According to DFT (PBEsol), Ti substituting for W at the (103)[010] symmetric tilt grain boundary in C11b WSi2 (one solute atom per 1.00 nm²) (remark: not checked against measurements) has a lowest segregation energy, referenced to a substitutional site in bulk WSi2 (negative values favour segregation) of -0.27 eV.